Formula  Case  Theory  Remark  Result
scission of surface-bound Ir(CH$_{2}$CHCH$_{2}$)(CO)$_{3}$ into surface-bound Ir(CO)$_{3}$ and CH$_{2}$CHCH$_{2}$ on Ir(111) predosed with O to 7.4 atoms/nm²  lateral cell area: 1.61 nm²  rev-vdW-DF2  this method missed its lab check on clean surfaces' barriers; the barrier may be far too high, as the path may not begin at the reactant's lowest pose; a lower path, on which other bonds change too, may exist  energy of the transition state relative to the gas-phase reactant -0.97 eV; energy of the transition state less that on the clean surface, both relative to the gas 2.37 eV
reaction CH$_{3}$CH$_{2}$OH* → CH$_{2}$CH$_{2}$OH* + H* on Ru(0001) precovered with 1.3 DMPD per nm²  1.59 nm² cell, dmpd: 2,4-dimethylpentadienyl  rev-vdW-DF2  this method missed its lab check on clean surfaces' barriers; any barrier to entering the layer is left out  energy of the transition state relative to the gas-phase reactant -0.05 eV
the reaction (CH3)3CNH2* → CH3C(CH2)(CH3)NH2* + H* on Mo(110) precovered with 10.7 NH per nm²  1.12 nm² cell  RPBE//rev-vdW-DF2  -  energy of the transition state relative to the gas-phase reactant 2.15 eV; energy of the transition state less that on the clean surface, both relative to the gas 1.65 eV
dissociation of adsorbed HCHO into adsorbed CH$_{2}$ and O on Rh(111) with 1.9 preadsorbed Cp ligands per nm²  lateral cell area: 1.57 nm²  optB88-vdW//rev-vdW-DF2  the same calculation in rev-vdW-DF2 missed its lab check on clean surfaces' barriers; any barrier to entering the layer is left out  energy of the transition state relative to the gas-phase reactant -0.06 eV